DFT results

Formula, Space group, System, Functional, Theoretical smallest direct gap [eV]
Sr2Ba2P2O, I4/mmm, (001) plane strained biaxially by -1%, GW (G0W0 from r2SCAN), 1.456
Zn4SeS2Te, I-4, (100) plane strained biaxially by +1%, PBEsol, 1.419